First-principles data

crystal, symmetry, system, theory, remark, result, measured
Nb₅Se₂, I4/mmm, (0 0 1) surface, r2SCAN+D4, -, work function 4.10 eV, -
Zr3AsTe3, P63/m, (10-10) surface, GGA-PBEsol, -, work function 4.85 eV, -
BaAu₂S₂, I4₁/amd, face: (0 0 1), "r2SCAN, with faces that a learned potential relaxed and DFT didn't", -, "formation energy of a 5 nm particle, from slabs that a learned potential relaxed and DFT didn't -0.971 eV per atom", -
TaNb4W4, I4/mmm, -, r²SCAN, -, bulk modulus 235 GPa, -
Ru₂Sn, Pnma, -, r2SCANh, -, net magnetic moment 0.00 μB per atom, -
AgCu2SbSe4, I-42m, -, r²SCAN, -, bulk modulus 59 GPa, -
Ag8Cu8Hg8Ge7VS32, I-4, -, HSE, -, computed band gap 1.22 eV, -
PbSb2O6-type CaSb₂O₆, P3̄1m, (21̄1̄2) surface, r²SCAN, -, surface energy 1.16 J/m², -
Tm₃Co₂Si₃, Cmcm, -, r²SCAN, -, shear modulus 80 GPa; Young's modulus 195 GPa, -
ThTaN₃, Pnma, -, r²SCAN, -, volume 13.1 Å³ per atom, -
Cs₄Mg₃Cl₁₀, Cmce, -, r2SCAN+rVV10, -, net magnetic moment 0.00 μB per atom, -
InAsSe₃, Cmc2₁, O interstitial defect, "the study of a defect (r2SCAN+rVV10, against HSE06's band edges)", -, "defect's formation energy in mid-gap, under the growth that favours it 1.26 eV; interstitial's formation energy in mid-gap, from its element -0.79 eV", -
LaSiO₃F, P6̄2c, (101̄0) surface, r²SCAN, -, ionization potential 6.22 eV, -
Zr3Si, P42/n, (201) surface, GGA-PBEsol, -, work function 3.55 eV, -
Mg₃In₂Se₆, Cc, -, r²SCAN, -, shear modulus 16 GPa; Young's modulus 41 GPa, -
wurtzite MgS, P6₃mc, -, r2SCAN+rVV10, -, density 2.08 g/cm³; energy above competing phases 49 meV/atom; cohesive energy 4.10 eV/atom, "MgS (Fm-3m): cohesive energy = 739 kJ/mol (heats of formation); MgS (cubic, Fm-3m): density = 2.68 g/cm³ (298 K)"
Sr₂MgCu₂, Immm, (0 0 1) surface, r2SCAN+rVV10, -, work function 2.41 eV, -
Zn₂InSbO₆, R3, -, HSE, -, computed least direct gap 3.15 eV; density 6.80 g/cm³; energy above competing phases 23 meV/atom, -
LiTl₇S₈O₂₄F₈, Cm, -, HSE, -, computed band gap with spin-orbit coupling 5.78 eV; density 4.38 g/cm³; energy above competing phases 12 meV/atom, -
Pb₁₅Zr₁₆GeO₄₈, Imm2, -, HSE, -, computed band gap with spin-orbit coupling 3.39 eV; density 7.72 g/cm³; energy above competing phases 71 meV/atom, -
CaLa₂Sb₂, I4/mmm, (1 1 0) surface, "the study of a molecule's splitting in DFT (r2SCAN, on a path from the gas that only a learned potential relaxed)", on (110), barrier to splitting gaseous H2O in r2SCAN 0.00 eV, -
body-centered cubic Au, -, -, r²SCAN, -, density 18.56 g/cm³; energy above competing phases 20 meV/atom; cohesive energy 3.40 eV/atom; states at Fermi level 0.27 per eV per atom, "Au (Fm-3m): cohesive energy = 3.81 eV per atom (0 K); Au (fc cubic, Fm-3m): density = 19.3 g/cm³ (293 K)"
Ba₂Mg₁₂Zn₇, P6̄, (123̄1) surface, r²SCAN, -, adsorption energy of whole CH4 in r2SCAN -0.16 eV, -
Mn4FeGa, C2/m, (310) surface, r²SCAN, -, work function 4.41 eV, -
Y₃Ge₇, Cmmm, (0 6 1) surface, r²SCAN, -, work function 3.96 eV, -
Ta₄AlC₃ MAX phase, -, -, GGA-PBEsol, -, density 12.95 g/cm³; energy above competing phases 0 meV/atom; states at Fermi level 0.34 per eV per atom, "density = 13.28 g/cm³ (β, ceramic)"
LiNi₃Ga₄, R3̄m, "(011̄5) surface, no spin", r²SCAN, -, work function 4.07 eV, -
Ca₃Ga₄O₉, Cmm2, -, HSE, -, computed least direct gap 4.43 eV; computed band gap with spin-orbit coupling 4.43 eV, -
In₂AsP, P4̄m2, -, r2SCAN+rVV10, -, energy of the cheapest swap of two unlike atoms 3.22 eV, -
Ag16Ge7SiO24, P1, -, "a calculation of effective masses (r2SCAN on HSE06's structure, without spin-orbit coupling)", -, "mean hole mass 2.62 mₑ; hole mass in the lightest direction 2.12 mₑ; hole mass in the heaviest direction 4.67 mₑ; density-of-states mass of the holes 3.51 mₑ; holes' distance to the next band at their edge 0.16 eV; holes' least distance to the next band, among the states near their edge 0.01 eV", -
MnTe₇S₈O₃₂, P1, -, HSE, the magnetic order is undecided, largest atomic moment 2.49 μB; magnetisation 0.05 T, -
L12 ScGa₃, Pm3̄m, (1 0 0) surface, r²SCAN, -, surface energy 1.07 J/m², -